Calculations on Co_3 on clean InP(110) (lowest form found, including any reaction with the surface) with r2SCAN+rVV10 (remark: may include a change of the surface itself; an atom lies within the surface; it reacts with the surface, and a lower structure may well be missing) yield a net Bader charge on the cluster of 0.98 e.